We ran DFT-HSE06 on the Y_{Sn} defect in monoclinic SnYF7 (space group P21/c) (remark: further charges may be stable) and found that its (0/-1) CTL above the VBM is 1.60 eV and its (0/-1) CTL below the CBM is 6.07 eV.

When monoclinic MgAg2F8(011) surface (space group P21/c) (terminated by F over F (out of AgF), Ag (out of AgF), F and F) is calculated with DFT-r2SCAN, the offset of occupied surface levels above the VB edge is 0.94 eV and the azimuthally averaged tensile surface stress is 0.1 N/m.